First-principles data

C12H15N7O2 (P21/m); r2SCAN+rVV10 shifted to the HSE06 gap; RI at 589 nm (along b) 1.52; principal refractive index at 589 nm (axis inclined 6° to c) 1.90; RI at 589 nm (almost normal to the bc plane) 2.04
monoclinic TcSe3O4 (Pm, no. 6); DFT-HSE06; theoretical VBM–CBM gap 0.53 eV
orthorhombic La2Pt3Sn5 (Cmc2_1, no. 36); DFT-r2SCAN; ΔEf -0.87 eV/atom
eta-Ta2N3 (Pnma); DFT-r2SCAN; density of states at the Fermi energy 0.26 per eV per atom
trigonal LaSc2O2N (P-3m1, no. 164); DFT-r2SCAN; Vzz(La) -21.7 ×10²¹ V/m²; EFG asymmetry (La) 0.00; magnitude of CQ(La) 108 MHz; La NQR frequency ν_NQR (highest line) 23.2 MHz; Vzz(Sc) 1.10 ×10²¹ V/m²; EFG asymmetry (Sc) 0.00
monoclinic Ag5Au7 (C2/m, no. 12); DFT-r2SCAN; density of states at the Fermi energy 0.26 per eV per atom
trigonal SrCaAu2Bi2 (P-3m1, no. 164); r2SCAN+rVV10; bare intraband plasma frequency ħω_p 1.55 eV; lowest of the three principal unscreened plasma energies 0.67 eV; lowest plasmon energy 11.15 eV; solar absorptance αs (opaque) 50 %; luminous transmittance T_lum for a 10 nm thin film 15 %; spectral width of the indefinite-permittivity range 0.00 eV
SrCaCuO2Br2 (I4mm); r2SCAN+rVV10 shifted to the HSE06 gap; long-wavelength index of refraction 2.00; optical permittivity ε_opt 4.00; index of refraction at 589 nm 2.09; zero-frequency electronic birefringence Δn(0) 0.224; 589 nm birefringence 0.314; reciprocal dispersive power 13
Li3Sr2IrO6 (P-1); DFT-r2SCAN; electron DOS mass mde 17 m_e; conduction-band effective DOS at room temperature 1.7e+21 cm^-3; separation between the lowest conduction band and the next one of the same spin 0.03 eV; hole effective mass 19 m_e; hole DOS mass mdh 16 m_e; effective density of states in the valence band at room temperature 1.6e+21 cm^-3
cubic YRh2In (Fm-3m, no. 225); DFT-r2SCAN; reflection dip wavelength λ_dip 630 nm; R_min at the reflectivity dip 41 %
Gd3UO7 (P-1); r2SCAN+U; electron DOS mass mde 11 m_e; conduction-band effective DOS at room temperature 8.5e+20 cm^-3; separation between the lowest conduction band and the next one of the same spin 0.00 eV; spin splitting between the conduction band edges 0.14 eV; hole DOS mass mdh 15 m_e; effective density of states in the valence band at room temperature 1.4e+21 cm^-3
Er2RuIn (P4/mmm); DFT-r2SCAN; magnitude of CQ(In) 47.6 MHz; In NQR frequency ν_NQR (highest line) 7.93 MHz
orthorhombic Ca2Ag5Al4 (Fmmm, no. 69); DFT-r2SCAN; density of states at the Fermi energy 0.39 per eV per atom
monoclinic Na2B2Se7 (C2/c, no. 15); DFT-r2SCAN; average Bader volume of Na 11.3 Å³; average Bader volume of B 6.4 Å³; average Bader volume of Se 32.5 Å³
tetragonal CuAu2Zn (P4/mmm, no. 123); DFT-r2SCAN; σ_abs/V for a small spherical nanoparticle in water at λ = 400–700 nm 25 μm²/μm³; σ_abs/V for a small spherical nanoparticle in water at λ = 700–1350 nm 1.2 μm²/μm³
monoclinic Ni3Rh (C2/m, no. 12); DFT-r2SCAN; average Bader charge of Ni 0.09 e; average Bader charge of Rh -0.28 e